Calculations on MgCdS2 in P3m1 with DFT (r2SCAN) (remark: elastically unstable) yield a mass density of 3.85 g/cm³. Calculations on CaSbSe$_2$F in No. 129 with r²SCAN+rVV10 yield a mass density of 5.02 g/cm³. Calculations on Ca4RhIn in C2/c with DFT (r2SCAN) (remark: elastically unstable) yield a mass density of 3.52 g/cm³. Calculations on AgSrF$_5$ in No. 15 with DFT (r2SCAN) yield a mass density of 3.95 g/cm³. Calculations on Ru$_2$Y$_7$Se$_2$ in No. 44 with DFT (r2SCAN) yield a mass density of 5.93 g/cm³. Calculations on LiTa4O8 in Cm with DFT (r2SCAN) yield a mass density of 9.18 g/cm³. With DFT (r2SCAN), we obtain for tetragonal tantalum oxide phosphate a mass density of 5.83 g/cm³. With DFT (r2SCAN), we obtain for Zn$_4$Ag$_2$Mn in No. 65 a mass density of 8.26 g/cm³. Calculations on MgIn2Sn in P4mm with DFT (r2SCAN) yield a mass density of 6.18 g/cm³. Calculations on Sr$_2$OSe in No. 129 with r²SCAN+rVV10 (remark: elastically unstable) yield a mass density of 4.59 g/cm³. With DFT (r2SCAN), we obtain for Fe$_6$Ge$_2$C in No. 123 a mass density of 7.78 g/cm³. Calculations on Ba2Ni2In in R-3m with r²SCAN+rVV10 (remark: elastically unstable) yield a mass density of 5.35 g/cm³. With DFT (r2SCAN), we obtain for Y2IrSi2 in P4/mbm a mass density of 7.49 g/cm³. Calculations on NiAlTeO6 in P42nm with r²SCAN+U yield a mass density of 5.75 g/cm³. With DFT (r2SCAN), we obtain for Y$_3$Ge$_2$ in No. 127 a mass density of 5.59 g/cm³. With r²SCAN+rVV10, we obtain for C11H16Ag4I4N4 in P2/c a mass density of 3.61 g/cm³. With DFT (r2SCAN), we obtain for Nb2Te3O11 in P21212 a mass density of 4.99 g/cm³. With DFT (r2SCAN), we obtain for Sr2YTaO6 in I4/m a mass density of 6.36 g/cm³. With DFT (r2SCAN), we obtain for Nd$_5$Ge$_3$C in No. 193 a mass density of 6.88 g/cm³. Calculations on C2H5AgN2O5 in P21/c with r²SCAN+rVV10 yield a mass density of 3.00 g/cm³. Calculations on AgBiMo2O8 in I-4m2 with DFT (r2SCAN) yield a mass density of 5.74 g/cm³. Calculations on Sr2Mn(BO3)2 in R-3m with r²SCAN+U yield a mass density of 4.41 g/cm³. Calculations on In$_4$Br$_7$ in No. 166 with r²SCAN+rVV10 yield a mass density of 4.50 g/cm³. Calculations on BaRhO2 in Cmcm with DFT (r2SCAN) yield a mass density of 6.68 g/cm³. Calculations on SnInPt$_2$Ca in No. 129 with DFT (r2SCAN) yield a mass density of 9.94 g/cm³. Calculations on SrBaAs in No. 11 with r²SCAN+rVV10 (remark: elastically unstable) yield a mass density of 3.43 g/cm³. Calculations on InBiBa$_4$O$_8$ in No. 65 with DFT (r2SCAN) yield a mass density of 6.88 g/cm³. Calculations on Al$_3$FeV$_{12}$ in No. 47 with DFT (r2SCAN) yield a mass density of 5.81 g/cm³. In experiments on Tl3PbBr5 (orthorhombic, P212121), the density is 6.8 g/cm³. Calculations on Tl$_3$PbBr$_5$ (trithallium lead pentabromide) in No. 76 with r²SCAN+rVV10 yield a mass density of 7.00 g/cm³. With DFT (r2SCAN), we obtain for Ag$_4$RhLa$_5$ in No. 123 a mass density of 7.65 g/cm³. Calculations on Ba2FeTeO6 in C2/m with r²SCAN+U yield a mass density of 6.42 g/cm³. With DFT (r2SCAN), we obtain for Ca3Ga9Ge2 in Immm a mass density of 5.30 g/cm³.